aqueous [Bi(C2H7O7P2)(H2O)7]²⁺, dodecahedral, singlet, ligand bound by 1 phosphoryl O, protonated at alcohol O and phosphoryl O ×3; ligand, in any protonation state: 1-hydroxyethane-1,1-diphosphonate; B3LYP-D4/C-PCM with no outer waters; bismuth–phosphoryl O bond length: 2.342 angstrom; shortest Bi–O(water) distance: 2.478 angstrom; longest Bi–OH2 bond length: 2.604 angstrom